r2SCAN ΔSCF on r2SCAN+rVV10 geometries predicts that an O atom (bonded to Mo, and to Si of the surface; O-Mo 1.89 Å, O-surface Si 1.68 Å) of intact adsorbed MoO2Cl2 on bare Si(100), with buckled dimers (p(2×2)) (coverage 0.85 per nm²) (remark: its lab check passed, but had no case like this; at best metastable, as a reacted form is lower; less sure, as electrons probably drifted into a level that the hole pulls down) has a BE(O 1s) relative to E$_{vac}$ of the surface prior to adsorption (single-line experimental calibration) of 536.22 eV.
PBEsol ΔSCF on r2SCAN+rVV10 geometries gives a surface O atom (bonded to Hf, and to W of the adsorbate; 1.1 Å above the adsorbate-free surface's top heavy atom) beside intact adsorbed WF6 on clean monoclinic HfO$_2$(001) surface (coverage 0.95 per nm²) (remark: its lab check passed, but had no case like this; the surface is metastable, as it has a lower form; at best metastable, as a reacted form is lower; a bond of the surface opens; less sure, as electrons probably drifted into a level that the hole pulls down) a BE(O 1s) relative to E$_{vac}$ of the surface prior to adsorption (single-line experimental calibration) of 537.97 eV and an O 1s CLS relative to the substrate component of 1.79 eV.
r2SCAN ΔSCF on r2SCAN+rVV10 geometries gives an O atom (bonded to H and C) of intact adsorbed HCOOH on adsorbate-free Cu (100) facet (coverage 0.99 per nm²) an O 1s core-level binding energy (CLBE, Fermi-level reference, aligned to one measured peak) of 533.75 eV.
PBEsol ΔSCF on r2SCAN+rVV10 geometries gives a surface O atom (bonded to Si, and to In of the adsorbate; level with the adsorbate-free surface's top heavy atom) beside the adsorbed product of the step O-H* + InMe3 → O-InMe2* + CH4 on Si0.5Ge0.5(100), with OH on each dimer's Si and H on its Ge, on alternate sides of the row (coverage 0.82 per nm²) (remark: its lab check passed, but had no case like this; one random arrangement of the alloy; the product may have lower forms) a BE(O 1s) relative to E$_{vac}$ of the surface prior to adsorption (single-line experimental calibration) of 534.39 eV.
PBEsol ΔSCF on r2SCAN+rVV10 geometries predicts that an O atom (bonded to C, and to Zr of the surface) of intact adsorbed EtCOOH on OH-terminated m-ZrO$_2$($\bar{1}$11) (4.5 bridging OH nm⁻²) (coverage 0.75 per nm²) (remark: its lab check passed, but had no case like this; at best metastable, as a reacted form is lower; a bond of the surface opens) has a BE(O 1s) relative to E$_{vac}$ of the surface prior to adsorption (single-line experimental calibration) of 536.81 eV and an O 1s CLS relative to the substrate component of 1.98 eV.
PBEsol ΔSCF on r2SCAN+rVV10 geometries gives an O atom (in HO4Ru; bonded to Ru) of reacted RuO4 (turned into HO4Ru (with H from the slab, on Ge)) on Ge(100)-(2×1), with one OH and one H on each dimer, and every OH on the same side of the row (coverage 0.78 per nm²) (remark: its lab check passed, but had no case like this; other products may be lower; less sure, as electrons probably drifted into a level that the hole pulls down) a BE(O 1s) relative to E$_{vac}$ of the surface prior to adsorption (single-line experimental calibration) of 535.41 eV.
HSE06 ΔSCF on r2SCAN+rVV10 geometries predicts that a surface O atom (bonded to H and Si, and to Co of the adsorbate; level with the adsorbate-free surface's top heavy atom) beside the adsorbed product of the step O-Co(C5H5)* + H2O2 → O-Co(OOH)* + CpH (earlier: CoCp2 binds at O-H and loses Cp as CpH) on α-cristobalite SiO2(101) with 4.9 single silanols per nm² (coverage 0.61 per nm²) (remark: its lab check passed, but had no case like this; the product may have lower forms) has a BE(O 1s) relative to E$_{vac}$ of the surface prior to adsorption (single-line experimental calibration) of 539.44 eV and an O 1s CLS relative to the substrate component of 1.49 eV.
r2SCAN ΔSCF on r2SCAN+rVV10 geometries gives a surface O atom (bonded to H and Al, and to In of the adsorbate; 0.5 Å below the adsorbate-free surface's top heavy atom) beside the adsorbed product of the step O-H* + InMe3 → O-InMe2* + CH4 on a-Al$_2$O$_3$ (7.2 OH/nm²) (coverage 0.90 per nm²) (remark: its lab check passed, but had no case like this; one small patch, and a learned potential made the glass; the surface is metastable, as it has a lower form; the product may have lower forms) a BE(O 1s) relative to E$_{vac}$ of the surface prior to adsorption (single-line experimental calibration) of 537.27 eV, an O 1s CLS relative to the substrate component of 1.24 eV, an initial-state contribution to the substrate-referenced oxygen 1s binding-energy shift of 0.68 eV and a ΔBE_final(O 1s) vs. substrate peak of 0.56 eV.
HSE06 ΔSCF on r2SCAN+rVV10 geometries gives a surface O atom (bonded to 2 Sn, and to Mo of the adsorbate; 0.2 Å above the adsorbate-free surface's top heavy atom) beside reacted MoF6 (split into F5Mo (on O and Sn) and F (on Sn)) on clean rutile SnO$_2$(110) (coverage 0.78 per nm²) (remark: its lab check passed, but had no case like this; other products may be lower; less sure, as electrons probably drifted into a level that the hole pulls down) a BE(O 1s) relative to E$_{vac}$ of the surface prior to adsorption (single-line experimental calibration) of 538.49 eV and an O 1s CLS relative to the substrate component of 1.48 eV.
HSE06 ΔSCF on r2SCAN+rVV10 geometries gives an O atom (in C9H21O3Ti; bonded to C and Ti; accepting an H bond from O; one of 3 alike) of the adsorbed product of the step O-H* + Ti(OiPr)4 → O-Ti(OiPr)3* + iPrOH on hydroxylated β-Ga$_2$O$_3$(010) (5.8 terminal OH/nm², 5.8 bridging OH/nm²) (coverage 0.73 per nm²) (remark: its lab check passed, but had no case like this; the product may have lower forms) a BE(O 1s) relative to E$_{vac}$ of the surface prior to adsorption (single-line experimental calibration) of 536.44 eV and an O 1s CLS relative to the substrate component of 0.68 eV.
r2SCAN ΔSCF on r2SCAN+rVV10 geometries gives an O atom (in O2Ru; bonded to Ru, and to 3 W of the surface) of reacted RuO4 (split into O2Ru (on W) and 2 × O (on W)) on W(110), with half a layer of O in threefold hollows (2×1) (coverage 0.88 per nm²) (remark: its lab check passed, but had no case like this; other products may be lower) an O 1s core-level binding energy (CLBE, Fermi-level reference, aligned to one measured peak) of 530.60 eV.
PBEsol ΔSCF on r2SCAN+rVV10 geometries gives an O atom (in C4O4W; bonded to C) of the adsorbed product of the step W(CO)5* → W(CO)4* + CO* (earlier: W(CO)6 dissociates at its bond to CO) on adsorbate-free Ta (110) facet (coverage 0.81 per nm²) (remark: its lab check passed, but had no case like this; the product may have lower forms; a charge-transfer final state, so the main line may lie higher) an O 1s core-level binding energy (CLBE, Fermi-level reference, aligned to one measured peak) of 532.04 eV.
PBEsol ΔSCF on r2SCAN geometries gives an added O atom (bonded to 1 Hf at 1.97 Å and 3 Ti at 2.01 to 2.09 Å; 0.9 Å outside the electrode's outer plane) at interstitial O (0.9 Å outside the electrode's outer plane) in a stack of TiN(111)/m-HfO$_2$(001)/TiN(111) stack (remark: atoms' shifts narrowly missed their lab check; one small model of the interface; the oxide's binding energies are probably too high) an O 1s core-electron binding energy (CEBE) from the Fermi level, with one-line calibration to experiment of 531.31 eV.
r2SCAN ΔSCF on r2SCAN+rVV10 geometries gives a surface O atom (bonded to H and 2 Zn; 0.2 Å above the adsorbate-free surface's top heavy atom; one of 2 alike) beside the adsorbed product of the step O-H* + AlMe2(OiPr) → O-AlMe(OiPr)* + CH4 on hydroxylated wurtzite ZnO(0001), with 5.6 bridging OH per nm² (coverage 0.92 per nm²) (remark: its lab check passed, but had no case like this; the slab has an unscreened polarization field; the slab's own field lowers the top's lines by roughly 0.2 eV against the substrate's; the product may have lower forms) a BE(O 1s) relative to E$_{vac}$ of the surface prior to adsorption (single-line experimental calibration) of 534.24 eV, an O 1s CLS relative to the substrate component of 0.96 eV and an initial-state contribution to the substrate-referenced oxygen 1s binding-energy shift of -0.05 eV.
HSE06 ΔSCF on r2SCAN+rVV10 geometries predicts that an O atom (bonded to C, and to In of the surface; accepting an H bond from O) of intact adsorbed acetylacetone (enol) on (111)-oriented bixbyite In$_2$O$_3$ with a bare surface (coverage 0.56 per nm²) (remark: at best metastable, as a reacted form is lower) has a BE(O 1s) relative to E$_{vac}$ of the surface prior to adsorption (single-line experimental calibration) of 536.15 eV and an O 1s CLS relative to the substrate component of 1.24 eV.
PBEsol ΔSCF on r2SCAN+rVV10 geometries gives a surface O atom (bonded to H and 2 La; 0.1 Å above the adsorbate-free surface's top heavy atom) beside reacted HCOOH (split into CHO2 (on La) and H (on O)) on hydroxylated hexagonal La$_2$O$_3$(0001) surface at a coverage of 10.0 OH nm⁻² (coverage 0.83 per nm²) (remark: its lab check passed, but had no case like this; one of several forms of this termination; the surface is metastable, as it has a lower form; other products may be lower; a little less sure, as it converged slowly) a BE(O 1s) relative to E$_{vac}$ of the surface prior to adsorption (single-line experimental calibration) of 534.16 eV.
PBEsol ΔSCF on r2SCAN+rVV10 geometries predicts that an O atom (bonded to C; one of 2 alike) of intact adsorbed Mo(CO)6 on pristine AlN(10$\bar{1}$0) (coverage 1.08 per nm²) (remark: its lab check passed, but had no case like this; a bond of the surface opens) has a BE(O 1s) relative to E$_{vac}$ of the surface prior to adsorption (single-line experimental calibration) of 537.20 eV.
PBEsol ΔSCF on r2SCAN+rVV10 geometries gives a surface O atom (bonded to H, and to C of the adsorbate; accepting an H bond from O, donating an H bond to O; 1.3 Å above the adsorbate-free surface's top heavy atom) beside reacted MeCHO (turned into C2H5O2 (with OH from the slab, on Ti)) on hydroxylated anatase TiO$_2$(001) slab with 4.7 terminally bound OH per nm² of surface (coverage 0.78 per nm²) (remark: the real surface's full reconstruction is left out; other products may be lower) a BE(O 1s) relative to E$_{vac}$ of the surface prior to adsorption (single-line experimental calibration) of 538.04 eV and an O 1s CLS relative to the substrate component of 2.35 eV.
HSE06 ΔSCF on r2SCAN+rVV10 geometries predicts that a surface O atom (bonded to 2 Ta, and to Al of the adsorbate; 2.5 Å below the adsorbate-free surface's top heavy atom) beside the adsorbed product of the step O-H* + O-AlMe2* → (O)2AlMe* + CH4 (earlier: AlMe3 monomer binds at O-H and loses Me as CH4) on amorphous Ta2O5 with 4.7 OH per nm² (coverage 0.79 per nm²) (remark: its lab check passed, but had no case like this; one small patch, and a learned potential made the glass; the surface is metastable, as it has a lower form; the product may have lower forms) has a BE(O 1s) relative to E$_{vac}$ of the surface prior to adsorption (single-line experimental calibration) of 536.07 eV and an O 1s CLS relative to the substrate component of 0.75 eV.
r2SCAN ΔSCF on r2SCAN+rVV10 geometries predicts that an O atom (bonded to C, and to C of the surface) of intact adsorbed acetic acid on bare diamond(100), with symmetric dimers (2×1) (coverage 0.99 per nm²) (remark: a lower magnetic state wasn't used; at best metastable, as a reacted form is lower) has a BE(O 1s) relative to E$_{vac}$ of the surface prior to adsorption (single-line experimental calibration) of 537.21 eV.
r2SCAN ΔSCF on r2SCAN+rVV10 geometries predicts that an O atom (in a molecule with no bond to the surface; bonded to C; one of 6 alike) of intact adsorbed Mo(CO)6 on a-InGaZnO$_4$ (6.9 OH/nm²) (coverage 0.86 per nm²) (remark: its lab check passed, but had no case like this; one small patch, and a learned potential made the glass; the surface is metastable, as it has a lower form) has a BE(O 1s) relative to E$_{vac}$ of the surface prior to adsorption (single-line experimental calibration) of 538.69 eV, an O 1s CLS relative to the substrate component of 4.15 eV, an initial-state contribution to the substrate-referenced oxygen 1s binding-energy shift of 3.07 eV and a ΔBE_final(O 1s) vs. substrate peak of 1.08 eV.
r2SCAN ΔSCF gives an O atom (bonded to 2 Hf at 2.03 to 2.05 Å and 1 Zr at 2.23 Å; 2.8 Å from the defect's centre; 4.2 Å into the orthorhombic Hf0.5Zr0.5O2 from the electrode's outer plane that the polarization points towards) at Al on Zr's site (2.8 Å into the orthorhombic Hf0.5Zr0.5O2 from the electrode's outer plane that the polarization points towards) in a stack of orthorhombic Hf$_{0.5}$Zr$_{0.5}$O$_2$ sandwiched between two TiN(111) electrodes (remark: atoms' shifts narrowly missed their lab check; one small model of the interface; the stack's own moments are left out; the oxide's binding energies are probably too high) an O 1s core-electron binding energy (CEBE) from the Fermi level, with one-line calibration to experiment of 531.18 eV.
LAK ΔSCF on r2SCAN geometries gives an added O atom (bonded to 2 Hf at 2.10 to 2.29 Å and 3 Mo at 2.19 to 2.27 Å; 1.5 Å outside the electrode's outer plane) at interstitial O (1.5 Å outside the electrode's outer plane) in a stack of Mo(110)-electrode/monoclinic HfO$_2$(010)/Mo(110)-electrode structure (remark: atoms' shifts narrowly missed their lab check; one small model of the interface; the oxide's binding energies are probably too high) an O 1s core-electron binding energy (CEBE) from the Fermi level, with one-line calibration to experiment of 531.21 eV.
PBEsol ΔSCF on r2SCAN+rVV10 geometries predicts that an O atom (in C5MoO5; bonded to C, and to Co of the surface; one of 2 alike) of the adsorbed product of the step Mo(CO)6 → Mo(CO)5* + CO* on adsorbate-free Co (0001) facet (coverage 1.19 per nm²) (remark: its lab check passed, but had no case like this; the product may have lower forms) has an O 1s core-level binding energy (CLBE, Fermi-level reference, aligned to one measured peak) of 531.05 eV.
r2SCAN ΔSCF on r2SCAN+rVV10 geometries gives a surface O atom (bonded to 2 Cu, and to Si of the adsorbate; level with the adsorbate-free surface's top heavy atom) beside reacted SiH2(NEt2)2 (split into C8H21N2Si (on Cu and O) and H (on Cu)) on pristine Cu$_2$O(111) (coverage 0.81 per nm²) (remark: its lab check passed, but had no case like this; another termination may be more stable; the surface is metastable, as it has a lower form; includes a rearrangement of the slab; other products may be lower) a BE(O 1s) relative to E$_{vac}$ of the surface prior to adsorption (single-line experimental calibration) of 536.32 eV, an O 1s CLS relative to the substrate component of 0.59 eV, an initial-state contribution to the substrate-referenced oxygen 1s binding-energy shift of -0.28 eV and a ΔBE_final(O 1s) vs. substrate peak of 0.87 eV.
PBEsol ΔSCF on r2SCAN geometries gives an O atom (bonded to 3 W at 2.06 to 2.35 Å and 1 Hf at 2.06 Å; 2.6 Å from the defect's centre; 1.4 Å outside the electrode's outer plane) at interstitial O (1.3 Å outside the electrode's outer plane) in a stack of W(110)/a-HfO$_2$/W(110) MIM structure with 6.2 added oxygen atoms per nm² (remark: atoms' shifts narrowly missed their lab check; one small model of the interface; the stack has a lower, rebuilt form; includes a wider rearrangement of the stack; the oxide's binding energies are probably too high) an O 1s core-electron binding energy (CEBE) from the Fermi level, with one-line calibration to experiment of 531.49 eV.
PBEsol ΔSCF on r2SCAN+rVV10 geometries gives an O atom (bonded to C and Si, and to Ni of the surface) of intact adsorbed Si(OEt)4 on clean NiSi(010) (Pnma setting, b the shortest axis) (coverage 0.44 per nm²) (remark: its lab check passed, but had no case like this; the thin slab distorts; the surface is metastable, as it has a lower form) an O 1s core-level binding energy (CLBE, Fermi-level reference, aligned to one measured peak) of 533.40 eV.
RPBE ΔSCF on r2SCAN+rVV10 geometries gives an O atom (in Cl3OW; bonded to W) of reacted WOCl4 (split into Cl3OW (on Ir and O) and Cl (on Ir)) on Ir(111) with one fcc-bound O atom per four top-layer Ir atoms (2×2 periodicity) (coverage 0.98 per nm²) (remark: its lab check passed, but had no case like this; other products may be lower) an O 1s core-level binding energy (CLBE, Fermi-level reference, aligned to one measured peak) of 530.34 eV.
PBEsol ΔSCF on r2SCAN+rVV10 geometries gives an O atom (in OH; bonded to H, and to 3 Ti of the surface) of reacted acetic acid (split into C2H3O (on Ti) and OH (on Ti)) on adsorbate-free Ti (0001) facet (coverage 0.84 per nm²) (remark: its lab check passed, but had no case like this; other products may be lower) an O 1s core-level binding energy (CLBE, Fermi-level reference, aligned to one measured peak) of 532.84 eV.
PBEsol ΔSCF on r2SCAN+rVV10 geometries gives an O atom (in CO; bonded to C) of the adsorbed product of the step W(CO)6 → W(CO)5* + CO* on bare TiN(100) (coverage 0.86 per nm²) (remark: its lab check passed, but had no case like this; the program warned about the relaxation's electronic state; the product may have lower forms) an O 1s core-level binding energy (CLBE, Fermi-level reference, aligned to one measured peak) of 533.19 eV.